- orthorhombic FeAgO3 (Pnma): r²SCAN+U formation energy -0.88 eV/atom